Simulation summary

Crystal & Space group & Case & Method & Remark & Result \\
\hline
an extra Sb atom in organosilicate glass (SiCOH) with CH2 as a quarter of its bridges & - & charge 0, mean over cells & DD-PBE0 on r2SCAN geometries & not checked against measurements; the glass is a bond-switching model; a lower path may be missing; an electronic state is unsure & barrier to migrate 10 Å from its lowest site 2.22 eV \\
non-crystalline In–Ga–Zn oxide with [In]:[Ga]:[Zn] = 4:2:3 & - & O atom (bonded to 2 In and 1 Zn; to 1 In, 1 Ga and 1 Zn without the defect; 2.52 Å from the defect) at an O vacancy holding one H (charge -1; as H on metal; the missing O was bonded to 1 In, 1 Ga and 1 Zn; nearest metals Zn at 1.8 Å, In at 1.8 Å, In at 2.8 Å, In at 2.9 Å and Ga at 3.1 Å) & r²SCAN & not checked against measurements; a learned potential made the glass; metals trap two of the electrons, and in HSE06 such forms are almost never as stable as charge +1; without the cell's charged background, about 0.2 eV higher per unit of positive charge; with the core hole its sign may differ & initial-state O 1s binding-energy shift (relative to its element's mean in the defect-free film) -0.46 eV; initial-state O 1s binding-energy shift (relative to the same atom without the defect) -0.51 eV \\
clean Ru(0001) & - & N atom (in C6H18N3Sn; bonded to 2 C and Sn) of reacted Sn(NMe2)4 (split into C6H18N3Sn (on Ru) and C2H6N (on Ru)), 0.99 nm⁻² coverage & r2SCAN+rVV10 & other products may be lower & shortest bond length N-C 1.44 Å; longest bond length N-C 1.45 Å; bond length N-Sn 2.06 Å; height above the adsorbate-free surface's top heavy atom 4.3 Å \\
gas-phase dissociative ionization e⁻ + SiMe3(NCO) → SiMe2(NCO)⁺ + CH3 + 2 e⁻ & - & - & B2GP-PLYP-D3(BJ)//ωB97X-D3(BJ) & not checked against measurements & thermochemical threshold energy at 0 K 10.37 eV \\
gas-phase dissociative ionization e⁻ + InMe3 → InMe2⁺ + CH3 + 2 e⁻ & - & - & ωB97M-V//ωB97X-D3(BJ) & not checked against measurements & thermochemical threshold energy at 0 K 8.55 eV \\
one N atom replacing one O atom in amorphous Ga-Zn oxide (Ga:Zn atomic ratio 5:1) & - & at the position of a host O atom formerly bound to Ga (1.87 Å), Ga (1.93 Å) and Ga (1.95 Å) & HISS & a learned potential made the glass; not checked against measurements, and a related check on crystals missed; a single hole may be bound too weakly; one site in one model & effective correlation energy U 0.36 eV \\
a-InGaZnO$_4$ (6.9 OH/nm²) & - & surface O atom (bonded to Zn and Ga, and to Si of the adsorbate; 0.4 Å below the adsorbate-free surface's top heavy atom) beside reacted SiHCl3 (split into Cl2HSi (on O) and Cl (on Ga)), 0.86 nm⁻² coverage & r2SCAN ΔSCF on r2SCAN+rVV10 geometries & its lab check passed, but had no case like this; one small patch, and a learned potential made the glass; the surface is metastable, as it has a lower form; other products may be lower & core-level O 1s binding energy (from the vacuum level of the adsorbate-free surface, calibrated to one measured line) 536.65 eV; core-level O 1s binding-energy shift (relative to the substrate's own line) 2.10 eV; initial-state part of the O 1s shift (relative to the substrate's own line) 1.17 eV; final-state (screening) part of the O 1s shift (relative to the substrate's own line) 0.93 eV \\
PH$_2$(ads) on the mixed Ni–Si termination of NiSi(010) (unit cell edges b < a < c) & - & - & rev-vdW-DF2 & - & net Bader charge on the adsorbate -0.35 e; work function change on adsorption (one adsorbate per 1.16 nm²) -0.31 eV; highest harmonic wavenumber of the adsorbate 2294 cm-1 \\
gas-phase insertion pathway from GaF$_3$ + SiF$_2$ to Ga(SiF$_3$)F$_2$ & - & - & CCSD(T)//ωB97X-D3(BJ) & - & reaction enthalpy at 298 K -232.0 kJ/mol \\
wurtzite ZnO with 50% Mg on the cation sublattice & - & (0001) film, +3% epitaxial strain, one Zn$_{24}$Mg$_{24}$O$_{48}$ SQS supercell, single-domain state & r2SCAN+rVV10 & this method missed its lab check & piezoelectric constant d33,f of a clamped film (along its normal) 32.93 pm/V \\
amorphous SiCN:H with a hydrogen content of 39 at.% (simulation cell Si$_{36}$N$_{22}$C$_{28}$H$_{54}$) & - & reaction Si-N + NH3 → Si-NH2 + H-N of one molecule with one Si-N bond, a single 1.77 Å bond taken as typical, Si under attack has 1 Si–N and 3 Si–C bonds, leaving N bridges 3 Si with angles of 113° and 119° to the attacked bond & transition-state theory on r2SCAN+rVV10 & not checked against measurements; the glass is a bond-switching model; may be several orders of magnitude too high; rough, as the saddle's unstable mode wasn't resolved; no tunnelling or back reaction & log10 of the rate constant in s⁻¹ (once the molecule is beside the bond, 25 °C) -27.9; log10 of the rate per bond in s⁻¹ (in equilibrium with the gas at 1 bar, 25 °C) -28.0 \\
ZrPtAl & P$\bar{6}$2c & r2SCAN-relaxed structure & r²SCAN & - & ballistic conductance per area (across the (0001) plane) 0.480 ×10¹⁵ S/m²; ballistic conductance per area (across the (10-10) plane) 0.208 ×10¹⁵ S/m²; ballistic conductance per area (across the (11-20) plane) 0.213 ×10¹⁵ S/m²; ballistic conductance per area (across the (10-11) plane) 0.349 ×10¹⁵ S/m² \\
stack of α-In2Se3-type Ga2Se3 (fourfold side down), α-In2Se3-type Ga2Se3 (fourfold side up) and α-In2Se3-type Ga2Se3 (fourfold side down) (bottom to top) in AbBcA BcAaB AbBcA stacking & - & site order: bottom to top, uppercase = anion & LDA & not checked against measurements & valence band maximum relative to the vacuum above -6.132 eV; conduction band minimum relative to the vacuum above -5.425 eV \\
tetragonal (P42/nmc) ZrO$_2$ with Ge on 6.25% of the cation sites, the dopants occupying adjacent cation planes in turn, normal to the c axis of the polar phase & - & Zr$_{30}$Ge$_2$O$_{64}$ periodic cell, no epitaxial constraint, relaxed lattice & LDA & not checked against measurements & mean optical permittivity 5.53 \\
non-crystalline In–Ga–Zn oxide with [In]:[Ga]:[Zn] = 2:1:1 & - & Ga atom (bonded to 5 O; 2.35 Å from the defect) at interstitial H (charge -1; as a hydroxyl; nearest metals Zn at 2.1 Å, Zn at 2.3 Å, Ga at 2.3 Å, In at 2.7 Å and In at 3.0 Å) & LAK on r2SCAN geometries & such values missed their lab check; a learned potential made the glass; it may ionize in a larger cell; metals trap two of the electrons, and in HSE06 such forms are almost never as stable as charge +1; the sign means little, as η is near 1 & quadrupole coupling C_Q of ⁷¹Ga -10.6 MHz \\
reaction Mo((CH3)3CN)2(N(CH3)2)2* → Mo(CH3C(CH2)(CH3)N)((CH3)3CN)(N(CH3)2)2* + H* on Si-terminated Mo3Si(110) & - & - & rev-vdW-DF2 & - & C-H distance in the transition state (breaking bond) 1.46 Å; magnitude of the transition state's imaginary frequency (rigid slab) 1446 cm-1; net Bader charge on the adsorbate in the transition state -1.64 e; zero-point correction to the forward barrier -0.20 eV \\
model SiOCH: methylated a-SiO$_2$, 2.8 Si-CH$_3$ nm⁻², 1.4 OH nm⁻² & - & reaction C4H12NSi* + H2 → C4H13NSi + H* at a full inhibitor layer of bis(dimethylamino)dimethylsilane (bound by SiMe2(NMe2)2 + H* → SiC4H12N* + C2H7N; 0.7 per nm²), cell footprint 1.45 nm², gas pressure set to 10 Pa & transition-state theory on HSE06-D3(BJ)//r2SCAN+rVV10 & r2SCAN+rVV10 missed its lab check on layers' densities and losses; one patch of a glass that a learned potential made; the slab may have a lower form & log10 of the net rate per site in s⁻¹, ignoring competing reactions (150 °C) -28.5; log10 of the net rate per site in s⁻¹, ignoring competing reactions (250 °C) -22.6; log10 of the net rate per site in s⁻¹, ignoring competing reactions (350 °C) -18.6; log10 of the net rate per site in s⁻¹, ignoring competing reactions (450 °C) -15.7 \\
Nb(110) bearing 4.9 terrace Cl per nm² & - & etch step *NbCl2 + *Cl → NbCl3(g) (the Nb is an adatom, and takes Cl from the terrace), cell area 1.23 nm² & r2SCAN+rVV10 & not checked against measurements; the saddle may be that of another motion & activation barrier 0.57 eV; reverse barrier (from the adsorbed products) 0.43 eV \\
wurtzite GaN & P63mc & Sc on Ga's site next to interstitial H, charge -1, Cs symmetry, local vibrational mode: the highest of 4, mainly a stretch of Sc-H & r²SCAN & - & share of the mode's kinetic energy (on the defect's H) 0.98; angle of the motion from the c axis (for the defect's H) 76 degrees \\
pristine Si(001)(2×1) & - & gain peak (mostly the symmetric Ge-H stretch of GeH3 bonded to Ge) in the infrared difference spectrum (after less before, reacting groups only, field normal to the surface, 20 cm-1 line width) of the step GeH4(g) → GeH3* + H* (at neighbouring atoms of two dimers in one row (bare Ge and bare Ge)), simulation cell of 2.4 nm² & r2SCAN+rVV10 & the product may have lower forms & harmonic wavenumber 2129 cm-1 \\
non-crystalline In–Ga–Zn oxide with [In]:[Ga]:[Zn] = 1:2:1 & - & O atom (neighbours Ga at 1.94 Å (which has 5 O), Zn at 2.02 Å (4 O), Ga at 2.03 Å (4 O), In at 2.31 Å (4 O); 1.83 Å from the defect) at an O vacancy holding one H (charge 0; as H on metal; the missing O was bonded to 1 In and 2 Ga; nearest metals In at 1.5 Å, Ga at 1.8 Å, Zn at 2.3 Å, Ga at 2.8 Å and Zn at 3.7 Å) & r²SCAN & a learned potential made the glass; this form is never the stable one in HSE06 & net s spin on the atom (in its PAW sphere) 0.005 electrons; net p spin on the atom (in its PAW sphere) 0.071 electrons \\
ZrN & Fm-3m & neutral Zr vacancy, removed Zr referred to the pure element & RPBE on rescaled r2SCAN geometries & not checked against measurements & formation energy 2.30 eV \\
a free-standing (010) film of 6 cation layers cut from polar orthorhombic (Pca21) HfO2 & - & polar axis c, with 1 × (O replaced by NH) on each face per 26 Å² cell & one-shot HSE06 on r2SCAN+rVV10 orbitals and geometries & not checked against measurements; sensitive to the arrangement of H & change in ionisation energy from the bare film (from the bulk band edge, mean of both faces) -0.84 eV \\
distorted cubic TaN(100), bare, with adsorbed CO & - & molecular adsorption, coverage 0.65 nm⁻² & r2SCAN+rVV10 & the thin slab distorts; the surface is metastable, as it has a lower form; at best metastable, as a reacted form is lower in r2SCAN+rVV10; a bond of the surface opens & net Bader charge on the adsorbate 0.67 e; work function change on adsorption -0.52 eV \\
the gas-phase dissociative electron attachment e⁻ + EtNH2 → C2H5 + NH2⁻ & - & parent molecule: ethylamine & CCSD(T)//ωB97X-D3(BJ) & not checked against measurements & thermochemical threshold energy at 0 K 2.84 eV \\
the gas-phase dissociative electron attachment e⁻ + GaH(OiPr) → Ga(OiPr) + H⁻ & - & - & ωB97M-V//ωB97X-D3(BJ) & not checked against measurements & thermochemical threshold energy at 0 K 0.22 eV \\
gaseous Al(iBu)2 & - & name: diisobutylaluminium & binary-encounter-Bethe (BEB) theory on Hartree-Fock orbitals with an ωB97M-V threshold & not checked against measurements & total electron-impact ionization cross section at 8 eV 0.445 Å²; total electron-impact ionization cross section at 10 eV 0.994 Å²; total electron-impact ionization cross section at 12 eV 1.68 Å²; total electron-impact ionization cross section at 15 eV 3.96 Å²; total electron-impact ionization cross section at 20 eV 9.53 Å²; total electron-impact ionization cross section at 30 eV 17.5 Å² \\
AlN & P6$_3$mc & ordered alloy formed by replacing 1 out of every 8 Al atoms with Cd, wurtzite, charge-neutral Al$_7$CdN$_8$ supercell, space group P3m1, (10$\bar{1}$0)[$\bar{1}$2$\bar{1}$0] shear, other stress components relaxed & r²SCAN & - & strain energy (at 1.4% shear strain) 0.5 meV/atom; strain energy (at 3.5% shear strain) 3.4 meV/atom; strain energy (at 7% shear strain) 14.2 meV/atom; strain energy (at 10.5% shear strain) 32.7 meV/atom; strain energy (at 14% shear strain) 58.4 meV/atom; strain energy (at 17.5% shear strain) 90.3 meV/atom \\
diffusion of the Si self-interstitial along the (131) twin boundary in C54 TiSi2 & - & a shortest, c longest & PBEsol & not checked against measurements & segregation energy from the same defect in bulk TiSi2 (negative if bound) -0.25 eV \\
O$_2$ molecule at an interstitial site in amorphous InGaZnO with an In:Ga:Zn ratio of 5:1:6 & - & at a site beside a void where it rests at charge 0 as a triplet O2 molecule, with O bonded to Zn at 2.41 Å, and O bonded to Zn at 2.44 Å, Zn at 2.47 Å & r²SCAN & a learned potential made the glass; not checked against measurements, and a related check on crystals missed; one site in one model & transition level below conduction band (0/-1) 0.33 eV \\
gas-phase protolysis Rh(CH2CHCHCH2)Cp + N2H4 → Rh(CH2CHCHCH2)(NH2NH) + CpH & - & - & PBE0-D3(BJ)//ωB97X-D3(BJ) & the same calculation in ωB97M-V missed its lab check on transition metals' reaction enthalpies & reaction enthalpy at 298 K 140.2 kJ/mol \\
reaction CH3NCH2* → CH3NCH* + H* on Si-terminated ZrSi2(021) (axes c < a < b) & - & - & optB88-vdW//rev-vdW-DF2 & the same calculation in rev-vdW-DF2 missed its lab check & activation barrier from the adsorbed reactant 0.82 eV; energy of the transition state relative to the gas-phase reactant -0.95 eV \\